DFT results

crystal; system; functional; remark; change from r2SCAN in the barrier to migrate 10 Å from the lowest site [eV]
K_i in amorphous Ga2O3; +1 charge state, average over supercells; RPA on r²SCAN's orbitals; "not checked against measurements; a learned potential made the glass; a lower path may be missing; from 1 of 2 cells"; 0.03